Computed values

rev-vdW-DF2 run on (C5H5)Al(N(CH₃)₂)2 adsorbed on IrAl(110) with mixed Al/Ir termination finished: shortest adsorbate-to-substrate Al–Ir bond distance = 2.50 Å, shortest bond between an Al atom of the adsorbate and an Al atom of the surface = 2.65 Å, shortest adsorbate-to-substrate N–Ir bond distance = 2.26 Å, shortest adsorbate-to-substrate C–Ir bond distance = 2.19 Å, shortest adsorbate-to-substrate C–Al bond distance = 2.30 Å, max. Al-N bond length (adsorbate) = 1.96 Å